Task: estimate the r2SCAN molecular dynamics result for the Sb recoil in aluminum antimonide (F4̄3m) (144-atom simulation box at 0 K, individual trajectory at recoil energy 24.8 eV, 4 bonded Al neighbours, impulse along [-0.08 -1 -0.75] at 33° to the direction towards one of them, Sb atom 4.3 Å forward along the recoil axis and 0.7 Å off it).
Answer: kinetic energy of the primary knock-on atom at 75.66 fs 2.33 eV, kinetic energy of the primary knock-on atom at 116.01 fs 0.63 eV, kinetic energy of the primary knock-on atom at 173.01 fs 0.01 eV, kinetic energy of the primary knock-on atom at 255.8 fs 0.15 eV, kinetic energy of the primary knock-on atom at 382.16 fs 0.97 eV and kinetic energy of the primary knock-on atom at 575.26 fs 0.40 eV

Q: What does r2SCAN molecular dynamics give for the Al recoil in aluminum arsenide (F4̄3m) (struck atom bonded to 4 As, 29.7 eV transferred, single event, 144 atoms per cell, 0 K, initial momentum along [-1 0.15 0.55], 46° off the direction to a bonded atom, As lying 4.6 Å downrange at a lateral offset of 1.1 Å)?
A: The kinetic energy of the primary knock-on atom at 3.88 fs is 28.30 eV, the kinetic energy of the primary knock-on atom at 5.47 fs is 27.10 eV, the kinetic energy of the primary knock-on atom at 7.1 fs is 25.75 eV, the kinetic energy of the primary knock-on atom at 11.33 fs is 23.59 eV, the kinetic energy of the primary knock-on atom at 16.56 fs is 22.60 eV and the kinetic energy of the primary knock-on atom at 24.2 fs is 12.37 eV.

Q: What does r2SCAN molecular dynamics give for a recoiling Al atom in AlF3 (α-AlF3 structure, bonded to 6 F, 176-atom cell at 0 K, kicked about 3° off [0001], 52° from pointing at a bonded neighbour, on a line that passes 1.4 Å from the F atom 1.1 Å ahead, one trajectory after a recoil of 9.09 eV)?
A: The kinetic energy of the primary knock-on atom at 4.09 fs is 7.84 eV, the kinetic energy of the primary knock-on atom at 5.49 fs is 6.99 eV, the kinetic energy of the primary knock-on atom at 8.33 fs is 5.12 eV, the kinetic energy of the primary knock-on atom at 11.43 fs is 3.46 eV, the kinetic energy of the primary knock-on atom at 17.04 fs is 1.74 eV and the kinetic energy of the primary knock-on atom at 24.65 fs is 0.75 eV.

Q: What does r2SCAN molecular dynamics give for the N recoil in boron nitride (hexagonal BN structure, bonded to 3 B, 192-atom cell at 0 K, at r2SCAN+rVV10's lattice, kicked about 3° off [10-10], 57° from pointing at a bonded neighbour, on a line that passes 0.1 Å from the B atom 2.9 Å ahead, one trajectory after a recoil of 32.6 eV)?
A: The kinetic energy of the primary knock-on atom at 2.66 fs is 27.16 eV, the kinetic energy of the primary knock-on atom at 3.75 fs is 23.77 eV, the kinetic energy of the primary knock-on atom at 5.5 fs is 18.30 eV, the kinetic energy of the primary knock-on atom at 8.15 fs is 9.84 eV, the kinetic energy of the primary knock-on atom at 11.54 fs is 3.53 eV and the kinetic energy of the primary knock-on atom at 18.65 fs is 2.89 eV.

Task: estimate the r2SCAN molecular dynamics result for the S recoil in molybdenum disulphide (2H, PKA with 3 Mo neighbours, 150 atoms, T = 0 K, r2SCAN+rVV10 lattice, direction [-0.18 -0.82 1 0.12], 50° from the closest bond vector, passing 0.8 Å from the Mo atom 3.9 Å ahead, one run with E_PKA = 24.8 eV).
Answer: kinetic energy of the primary knock-on atom at 38.94 fs 5.32 eV, kinetic energy of the primary knock-on atom at 59.2 fs 3.19 eV, kinetic energy of the primary knock-on atom at 89.38 fs 0.08 eV, kinetic energy of the primary knock-on atom at 132.53 fs 0.40 eV, kinetic energy of the primary knock-on atom at 197.31 fs 0.22 eV and kinetic energy of the primary knock-on atom at 299.04 fs 0.33 eV

Task: estimate the r2SCAN molecular dynamics result for the Ga recoil in gallium phosphide (F4̄3m) (144-atom simulation box at 0 K, individual trajectory at recoil energy 11.9 eV, 4 bonded P neighbours, impulse along [0.34 0.92 -1] at 49° to the direction towards one of them, Ga atom 3.7 Å forward along the recoil axis and 1.0 Å off it).
Answer: kinetic energy of the primary knock-on atom at 6.95 fs 11.21 eV, kinetic energy of the primary knock-on atom at 8.97 fs 10.83 eV, kinetic energy of the primary knock-on atom at 13.13 fs 9.93 eV, kinetic energy of the primary knock-on atom at 17.47 fs 9.02 eV, kinetic energy of the primary knock-on atom at 26.79 fs 7.54 eV and kinetic energy of the primary knock-on atom at 39.83 fs 5.44 eV

Q: What does r2SCAN molecular dynamics give for the O recoil in IGZO (Ga/Zn-ordered layered cell with b shortest and c longest, coordinated by 2 Ga and 2 Zn, 182-atom cell, 0 K, kick direction [0.08 1 0.03], 40° off the closest bond direction, missing the O atom 3.2 Å downrange by 0.6 Å, one MD trajectory at 17.2 eV recoil energy) (remark: may be off, as a trajectory didn't conserve energy well)?
A: The kinetic energy of the primary knock-on atom at 28.32 fs is 2.13 eV, the kinetic energy of the primary knock-on atom at 42.61 fs is 0.78 eV, the kinetic energy of the primary knock-on atom at 64.23 fs is 0.33 eV, the kinetic energy of the primary knock-on atom at 93.38 fs is 0.43 eV, the kinetic energy of the primary knock-on atom at 141.9 fs is 0.13 eV and the kinetic energy of the primary knock-on atom at 207.67 fs is 0.07 eV.